First-principles data

Q³ α-cristobalite SiO2(101) surface (4.9 SiOH nm⁻²), band of the symmetric N-C stretch of CH3 bonded to N (2 modes per cell) at the reacting site before the step O-Hf(C5H5)(NMe2)2* → O-HfH(C5H5)(NMe2)* + MeN=CH2 (earlier: HfCp(NMe2)3 binds at O-H and loses NMe2 as HNMe2), A_cell = 1.6 nm² | DFT-PBEsol | mean length of the bonds involved in the stretch 1.457 Å